Calculated properties

Y2O2Se [I4/mmm, tetragonal]
functional: PBEsol
highest zone-centre vibration of the computed cell: 623.5 cm⁻¹

La2Lu2S4TeSe [C2]
functional: PET-OMAD-S (machine-learned potential)
highest zone-centre vibration of the computed cell: 298.1 cm⁻¹

MgS [P42/mnm, tetragonal], under 2 GPa
functional: PBEsol
highest zone-centre vibration of the computed cell: 388.4 cm⁻¹

Na2Ag2Br3I [P4/mmm, tetragonal]
functional: HSE06
highest zone-centre vibration of the computed cell: 185.4 cm⁻¹
hole mass (harmonic mean over directions): 0.467 m_e